First-principles data

According to DFT (r2SCAN), CsNa₂Mn₃As₃ [No. 129] has a largest atomic moment of 4.00 μB, a magnetisation of 0.00 T and a lead of parallel spins over the best other order of -421 meV per magnetic atom.
At the DFT (PBE) level, CsCr₂Cl₆ [No. 227] shows a largest atomic moment of 3.08 μB, a magnetisation of 0.32 T, a size of the spin polarisation at Fermi level of 100 % and a lead of parallel spins over the best other order of 22 meV per magnetic atom.